We ran r2SCAN meta-GGA on As substituting for S in CsLaS2 (space group R-3m) (1 in 14) and found that its lattice parameter a is 4.362 angstrom, its c is 24.22 angstrom, its mean distance between the dopant and its 3 nearest neighbours is 3.067 angstrom and its relative change in volume per atom is 1.163 %.
We ran GAM on Cd substituting for In in Rh2PtIn (space group P4/mmm) (1 in 8) and found that its mean density of states in a window of roughly ±0.4 eV centred on E_F is 0.985 states/eV per atom.
We ran DD-PBE0 on Ga substituting for In in K2NaInSb2 (space group Cmce) (1 in 4) and found that its computed maximum gap around the Fermi energy is 1.227 eV and its computed highest occupied to lowest unoccupied eigenvalue gap is 1.227 eV.
When a neutral Mo-on-Zn antisite in MoZn3 (space group Pm-3m) (32-atom cell, Zn-rich) is calculated with PET-OMAD-S (machine-learned potential), the formation enthalpy is 1.82 eV.
We ran DFT (PBEsol) on Ba₂Sr₄Te₅S (space group P1̄, #2) and found that its ⟨ε_∞⟩ is 6.080 and its directionally averaged long-wavelength refractive index is 2.466.
When Ta₂NbGa₂ (space group P4/mbm, #127) is calculated with r2SCAN meta-GGA, the ΔE_f is -0.37 eV per atom.
When the ZrNb₃Al₂C₂(112̄0) surface (space group P3m1, #156) (7.8 Å film) is calculated with r2SCAN meta-GGA, the specific surface energy is 2.49 J/m².
When the Mg₂Sn₂GeO₈(100) surface (space group C2/m, #12) (10.0 Å film) is calculated with r2SCAN meta-GGA, the specific surface energy is 0.83 J/m².